According to PET-OMat-S+D3(BJ) (machine-learned potential), trigonal KScS$_2$ [P$\bar{3}$m1] has a lowest optical phonon frequency at Γ (imaginary shown as negative) of 101.7 1/cm, an isotropic average of the lattice thermal conductivity tensor at room temperature of 6.203 W m-1 K-1, a 300 K lattice thermal conductivity (LTC) transverse to the c axis of 7.428 W m-1 K-1, a lattice contribution to the c-axis thermal conductivity at room temperature of 3.754 W m-1 K-1 and a Tr(κ$_L$)/3 at room temperature with zero isotopic mass variance of 6.256 W m-1 K-1.

According to MACE-MPA-0 (machine-learned potential), hexagonal Ti$_6$CoSe$_2$ [P$\bar{6}$2m] has a lowest optical phonon frequency at Γ (imaginary shown as negative) of 91.43 1/cm.

According to r2SCAN meta-GGA, delta-TaNO (biaxial ε$_∥$ = +1.5%, (001) plane) (remark: doubtful: two programs disagree under PBEsol) has an optical anisotropy Δn (n$_e$ − n$_o$) of -0.073.

According to r2SCAN meta-GGA, rhombohedral Be$_3$CdZn$_3$Te$_7$ [R3m] has a lowest optical phonon frequency at Γ (imaginary shown as negative) of 23.59 1/cm, an isotropic average of the lattice thermal conductivity tensor at room temperature of 8.632 W m-1 K-1, a 300 K lattice thermal conductivity (LTC) transverse to the c axis of 10.29 W m-1 K-1, a lattice contribution to the c-axis thermal conductivity at room temperature of 5.307 W m-1 K-1 and a Tr(κ$_L$)/3 at room temperature with zero isotopic mass variance of 9.096 W m-1 K-1.